Simulation summary

Q: What does r2SCAN+rVV10 give for the band of the antisymmetric C-H stretch of CH2 bonded to C and N (the higher in wavenumber of 2 such; one mode per cell) at the reacting site before the step O-H* + (O)2Hf(NEtMe)2* → (O)3Hf(NEtMe)* + HNEtMe (earlier: Hf(NEtMe)4 binds at O-H and loses NEtMe as HNEtMe, then the grafted group loses NEtMe as HNEtMe to another O-H) on amorphous SiO2 with 4.1 OH per nm² (1.5 nm² cell) (remark: not checked against measurements; one small patch, and a learned potential made the glass)?
A: The IR intensity per cell with the field normal to the surface is 0.7 km/mol.